Computed values

Crystal  Space group  Case  experimental value  Method  Result
1T-SnSe2  P-3m1  -  band gap = 1.0 eV  PBE  computed band gap 0.34 eV
Sc4Sb3AsSe8Te4  R3m  -  -  LDA  orientationally averaged effective hole mass (harmonic average) 0.212 m_0; E$_{mix}$ (ref. ScSbSe$_2$Te and ScAsSe$_2$Te, both R3m) 1.919 meV/atom
ordered HgS$_{0.5}$Se$_{0.5}$  P3m1  P at the Se position ($\mathrm{P_{Se}}$) (site 2 of 3), 1/9 substitution  -  PET-OMat-S (machine-learned potential)  ΔE$_{sub}$ 1.11 eV
beta-thorium tetrachloride  -  (110)-oriented surface, 14.9 Å slab  -  CHGNet 0.3.0 (machine-learned potential)  surface energy σ 0.15 J m-2